Computed values

When a Nb2WMo4(100) slab in Fmm2, no. 42 (7.9 Å film) is calculated with HSE06, the calculated electronic band gap is 0.00 eV.

When a Fe2Al(001) slab in I4_1/amd, no. 141 (16.7 Å film) is calculated with r²SCAN, the electron work function is 4.59 eV.

When a CaYAgS3(001) slab in P2_1/m, no. 11 (8.8 Å film) is calculated with r²SCAN, the CBM depth below vacuum is 3.64 eV.

We ran r2SCAN+rVV10 on Zr2Ni2GaSb in I-42d, no. 122 and found that its E_form is -0.80 eV/atom.